Computed values

| formula | space group | case | method | remark | net magnetization [μB/atom] |
|---|---|---|---|---|---|
| InPd2Pu2(100) surface | P4/mbm, #127 | 11.1 Å film | hybrid DFT (HSE06) | not the ground state | 2.15 |
| beta1-UK2F6(10-10) surface | - | 5.7 Å film | HISS | - | 0.22 |